r2SCAN+rVV10 with HSE06 band edges run on R-3 Ba2BiSbO6(10-14) on P4/nmm LaOF(100) finished: valence-band offset (film minus the substrate) = 1.21 eV, conduction-band offset (film minus the substrate) = -2.49 eV
r2SCAN+rVV10 with HSE06 band edges run on BaZrO3(100)/orthorhombic SrZrO3(010) junction finished: valence-band offset (film minus the substrate) = 0.37 eV, conduction-band offset (film minus the substrate) = -0.25 eV
r2SCAN with hybrid band edges run on a-Sc0.9Lu0.1O1.5 on single-layer WS2 (remark: a learned potential made the glass; this method failed its lab check) finished: electron barrier height = 2.48 eV, hole barrier height = 1.322 eV
r2SCAN+rVV10 run on monoclinic tungsten trioxide-type WO3(010)–Co(0001) interface finished: film–substrate separation = 1.36 Å
r2SCAN+rVV10 run on ThP(100)/hexagonal CdS(10-10) junction finished: shortest interatomic distance across the interface = 2.81 Å, interface dipole (ID) = -1.77 eV
r2SCAN+rVV10 run on TbMg(100)/MnS(100) junction (remark: this method failed a lab check: work of separation) finished: ideal work of separation (W_sep) = 1.96 J/m²
HSE06 with r2SCAN's spin-orbit shift run on 2D heterostructure PtO2/SnSb2Te4 finished: computed bandgap of the bottom layer = 0.585 eV, computed bandgap of the top layer = 3.429 eV
r2SCAN with HSE06 band edges run on GaSb(110)–ScPt interface (remark: this method failed its lab check) finished: n-type barrier height = 0.29 eV, p-type barrier height = 0.25 eV
HSE06+SOC run on junction between GaSb and InAs1−xSbx (x = 0.5), pseudomorphic on GaSb(001) finished: conduction-band offset (second layer minus the first layer) = -0.601 eV, valence-band offset (first layer minus the second layer) = 0.086 eV, computed bandgap of the first layer = 0.589 eV, computed bandgap of the second layer = 0.074 eV
r2SCAN with HSE06 band edges run on Mn3Pt/a-ZrO2 gate stack (remark: a learned potential made the glass; doubtful) finished: p-type barrier height = 3.493 eV
r2SCAN+rVV10 with HSE06 band edges run on SrPd5(0001)/Al2Ge2O7(11-1) interface (remark: this method failed a lab check: a barrier's change between two metals on one substrate) finished: n-type barrier height = 1.49 eV, p-type barrier height = 4.17 eV
r2SCAN+rVV10 with HSE06 band edges run on YOF(0001)/InVO4(010) junction finished: valence-band offset (film minus the substrate) = 1.69 eV, conduction-band offset (film minus the substrate) = 3.70 eV